| formula | space group | theory | density-of-states mass of the electrons [mₑ] | electron mass in the lightest direction [mₑ] | electron mass in the heaviest direction [mₑ] | electrons' distance to the next band at their edge [eV] | density-of-states mass of the holes [mₑ] | hole mass in the lightest direction [mₑ] |
|---|---|---|---|---|---|---|---|---|
| lithium yttrium silver phosphide LiYAg2P2 | P-3m1 | r²SCAN+rVV10 | 0.775 | 0.14 | 0.358 | 1.92 | 0.422 | 0.138 |